First-principles data

[r2SCAN+rVV10] (101) surface of α-cristobalite SiO2 with 4.9 Q³ silanols/nm², band of the torsion of OH bonded to Si (2 modes per cell) at the reacting site after the step O-H* + MoCl5 → O-MoCl4* + HCl, 1.6 nm² surface cell (remark: such values missed their lab check in r2SCAN+rVV10; the product may have lower forms; less sure, as it couples to atoms that were held): harmonic band position averaged over modes with intensities as weights = 497 1/cm, harmonic vibrational frequency upon H-to-D isotopic substitution = 359 1/cm
[r²SCAN] HfZrO4 (Pc), Si on Hf's site next to interstitial O, polar orthorhombic phase, Hf and Zr in alternate (001) planes, charge +2, at a 4-fold site of O, C1 symmetry, local vibrational mode: the highest of 5, mainly a stretch of O-O (remark: its lab check passed, but had no case like this): harmonic frequency ω = 941 1/cm, harmonic frequency with ¹⁸O replacing ¹⁶O at both O sites of the defect = 918 1/cm, harmonic wavenumber ν̃ with oxygen-18 substituted for one oxygen-16 atom at a distance of 1.46 Å from the defect's oxygen = 912 1/cm
[GGA-PBEsol] Mo(110) with no preadsorbed species, band of the Ta-Cl stretch of Cl bonded to Mo and Ta (mixed with the symmetric Mo-Cl stretch of Cl bonded to three Mo; one mode per cell) at the reacting site after the step TaCl5 → TaCl4* + Cl*, 1.1 nm² surface cell (remark: such values missed their lab check in r2SCAN+rVV10; the product may have lower forms): harmonic frequency ω = 301 1/cm
[PBEsol at r2SCAN's lattice] 4H-SiC (P63mc), pair made of B on the Si site and Be on the Si site, 4H polytype, charge -1, C1 symmetry, local vibrational mode: the 3rd highest of 3, mostly of atoms other than the defect's B and Be, in a phonon gap (remark: its lab check passed, but had no case like this): harmonic frequency ω = 694 1/cm
[rev-vdW-DF2] β-Si3N4(0001) with 6.0 NH2 and 6.0 NH per nm², band of the N-H stretch of hydrogen-bonded NH2 bonded to Hf and Si (one mode per cell) at the reacting site before the step N-HfCl3* + N2H4 → N-HfCl2(NHNH2)* + HCl (earlier: HfCl4 binds at N-H and loses Cl as HCl), 1.5 nm² cell (remark: such values missed their lab check in r2SCAN+rVV10): harmonic frequency ω = 3208 1/cm
[r2SCAN+rVV10] Si(100)-(2×1), with one H on each dimer atom, band of the bend of SiH bonded to three Si (10 modes per cell) at the reacting site before the step Si-H* + MoOCl4 → Si-MoOCl3* + HCl, 1.2 nm² cell: harmonic band position averaged over modes with intensities as weights = 619 1/cm, harmonic vibrational frequency upon H-to-D isotopic substitution = 457 1/cm
[r2SCAN+rVV10] (-111) facet of monoclinic HfO2 hydroxylated to 2.3 terminal and 2.3 bridging OH sites per nm², band of the Mo-O stretch of O bonded to Mo (one mode per cell) at the reacting site after the step O-H* + MoF6 → O-MoF5* + HF, 1.3 nm² surface cell (remark: such values missed their lab check in r2SCAN+rVV10; other bonds also changed, which the equation doesn't show; the product may have lower forms): harmonic frequency ω = 1014 1/cm, harmonic vibrational frequency upon H-to-D isotopic substitution = 1013 1/cm
[rev-vdW-DF2] GaN(10-10) with all Ga on-top sites singly occupied by NH2 and all N on-top sites by H, band of the N-H stretch of weakly hydrogen-bonded NH bonded to three Ga (one mode per cell) at the reacting site before the step N-H* + HfCl4 → N-HfCl3* + HCl, 1.0 nm² surface cell: harmonic frequency ω = 3217 1/cm
[GGA-PBEsol] diamond-cubic Ge (Fd-3m), N on Ge's site next to Sn on Ge's site, at the measured lattice, charge -1, Cs symmetry, local vibrational mode: the 2nd highest of 2 (remark: the structure may be metastable in r2SCAN): harmonic frequency calculated in the 64-atom host supercell with one k-point = 493 1/cm
[GGA-PBEsol] Ir(111), with a quarter layer of O in fcc hollows (2×2), band of the bend of CH bonded to two C and Pt (mixed with the rock of CH3 bonded to Pt; the 6th highest in wavenumber of 6 such; 3 modes per cell) at the reacting site after the step Pt(MeCp)Me3 → C9H15Pt* + H* (Pt(MeCp)Me3 dissociates at a C-H bond of the ring's methyl), 1.0 nm² cell (remark: such values missed their lab check in r2SCAN+rVV10; the product may have lower forms): harmonic band position averaged over modes with intensities as weights = 811 1/cm
[r²SCAN] ZB InP, pair made of O on the P site and Sn on the In site, charge 0, C3v symmetry, local vibrational mode: the 2nd highest of 2, in a phonon gap (remark: its lab check passed, but had no case like this): harmonic frequency ω = 190 1/cm, harmonic frequency calculated in the 64-atom host supercell with one k-point = 186 1/cm
[rev-vdW-DF2] amorphous InGaZnO4 with 6.9 OH/nm², band of the symmetric C-H stretch of CH3 bonded to Si (the lower in wavenumber of 2 such; one mode per cell) at the reacting site after the step O-H* + O-SiMe2(NMe2)* → (O)2SiMe2* + HNMe2 (earlier: SiMe2(NMe2)2 binds at O-H and loses NMe2 as HNMe2), 1.2 nm² surface cell (remark: such values missed their lab check in r2SCAN+rVV10; one small patch, and a learned potential made the glass; the product may have lower forms): harmonic frequency ω = 2901 1/cm
[HSE06 at r2SCAN's lattice] cubic ZnTe (F-43m), pair made of P on the Te site and a vacant Te site, charge +1, Cs symmetry, local vibrational mode: the 3rd highest of 4, mainly a stretch of Zn-P: harmonic frequency calculated in the 64-atom host supercell with one k-point = 320 1/cm
[rev-vdW-DF2] Ru(0001) with no preadsorbed species, band of the umbrella of CH3 bonded to N (mixed with the antisymmetric deformation of CH3 bonded to N; 7 modes per cell) at the reacting site after the step Ti(NMe2)4 → Ti(NMe2)3* + NMe2*, 1.0 nm² surface cell (remark: such values missed their lab check in r2SCAN+rVV10; the product may have lower forms): harmonic band position averaged over modes with intensities as weights = 1390 1/cm
[HSE06 at r2SCAN's lattice] CuAu-type In0.5Ga0.5As, Be on the Ga site, In and Ga in alternate (001) planes (the real alloy is mostly random), charge -1, D2d symmetry, local vibrational mode: the highest of 2, 2-fold degenerate: harmonic frequency calculated in the 64-atom host supercell with one k-point = 446 1/cm
[RPBE at r2SCAN's lattice] zinc-blende GaAs (F-43m), Ga on As's site next to interstitial H, charge -1, Cs symmetry, local vibrational mode: the highest of 3, an asymmetric Ga-H-Ga stretch (remark: the cell may be too small; rough, as the stretch pulls hard on its neighbours): harmonic frequency calculated in the 64-atom host supercell with one k-point = 1606 1/cm
[RPBE at r2SCAN's lattice] hexagonal La2O3, pair made of Y on the La site and H in an interstitial position, charge -1, Cs symmetry, local vibrational mode: the 2nd highest of 4: harmonic frequency calculated in the 70-atom host supercell with one k-point = 947 1/cm
[r2SCAN+rVV10] Ta(110) with no preadsorbed species, band of the bend of CH bonded to two C and Ta (mixed with the C-C stretch of CH bonded to two C and Ta; bend of CH bonded to two C and two Ta; the higher in wavenumber of 2 such; one mode per cell) at the reacting site after the step RuCp2 → Ru(C5H5)* + C5H5*, 1.2 nm² surface cell (remark: such values missed their lab check in r2SCAN+rVV10; the product may have lower forms): harmonic frequency ω = 1314 1/cm